Computed values

VWNiPt3 [Pmmn, #59] was studied in r2SCAN meta-GGA, where its formation energy equals -0.40 eV/atom.

ScIrO4 [P21/c, #14] was studied in r2SCAN+rVV10, where its formation energy equals -2.10 eV/atom.

LuBi2InS6 [Pmn21, #31] was studied in r2SCAN+rVV10, where its formation energy equals -0.99 eV/atom.

Within r2SCAN meta-GGA, Ca3(BO3)As [P63/mmc, #194] is found to have a formation energy of -2.63 eV/atom.

Within r2SCAN meta-GGA, Cu6As2Se [P4/nmm, #129] is found to have a formation energy of -0.01 eV/atom.

InGeO2N [C2/m, #12] was studied in HSE06 hybrid DFT, where its formation energy equals -1.04 eV/atom.

Be2GeSiP4 [I-4, #82] was studied in r2SCAN meta-GGA, where its formation energy equals -0.40 eV/atom.

Within r2SCAN+rVV10, hexagonal YGaO3 [P63cm] is found to have a formation energy of -3.05 eV/atom.

Within HSE06 hybrid DFT, RbGaPo2 [C2/c, #15] is found to have a formation energy of -0.66 eV/atom.

SnGe2S6 [Fdd2] was studied in r2SCAN+rVV10, where its formation energy equals -0.40 eV/atom.

Ni3Pt13Cu2 [Cmmm, #65] was studied in r2SCAN meta-GGA, where its formation energy equals -0.11 eV/atom.

ZrTe3O8 [Ia-3, #206] was studied in HSEsol, where its formation energy equals -1.70 eV/atom.